Calculated properties

We ran r2SCAN meta-GGA on LaCuP (P-6m2) and found that its mean Bader charge (La) is 1.49 e, its mean Bader charge (Cu) is -0.24 e and its mean Bader charge (P) is -1.25 e. We ran r2SCAN+rVV10 on Cs6AuBr3F2 (C2/m) and found that its mean Bader charge (Cs) is 0.84 e, its mean Bader charge (Au) is -0.76 e, its mean Bader charge (Br) is -0.82 e and its mean Bader charge (F) is -0.89 e. When RuPtAl2 (Fm-3m) is calculated with r2SCAN meta-GGA, the mean Bader charge (Ru) is -1.74 e, the mean Bader charge (Pt) is -2.62 e and the mean Bader charge (Al) is 2.18 e. When Cs2PoOF4 (Cmcm) is calculated with r2SCAN meta-GGA, the mean Bader charge (Cs) is 0.92 e, the mean Bader charge (Po) is 2.48 e, the mean Bader charge (O) is -1.15 e and the mean Bader charge (F) is -0.79 e. When Li4MnBr6F (F-43m) is calculated with r2SCAN+U+rVV10, the mean Bader charge (Li) is 0.90 e, the mean Bader charge (Mn) is 1.43 e, the mean Bader charge (Br) is -0.68 e and the mean Bader charge (F) is -0.93 e. When Ca2Mn2Si2C (I4/mmm) is calculated with r2SCAN+rVV10, the mean Bader charge (Ca) is 1.31 e, the mean Bader charge (Mn) is 0.76 e, the mean Bader charge (Si) is -1.36 e and the mean Bader charge (C) is -1.44 e. When FrPoF6 (R-3m) is calculated with r2SCAN meta-GGA, the mean Bader charge (Fr) is 0.98 e, the mean Bader charge (Po) is 3.05 e and the mean Bader charge (F) is -0.67 e. We ran r2SCAN meta-GGA on Hf4MoPd3 (P4/mmm) and found that its mean Bader charge (Hf) is 1.44 e, its mean Bader charge (Mo) is -1.18 e and its mean Bader charge (Pd) is -1.52 e.